DFT results

PBE predicts that LaBaAlTiO6 in F-43m, cubic (remark: doubtful) has a mean electron mass of 1.70 m_e.
PET-OMat-S (machine-learned potential) gives TiTaRuCo in Pmmm, orthorhombic a lowest optical phonon at the zone centre (negative if imaginary) of 118.1 cm⁻¹.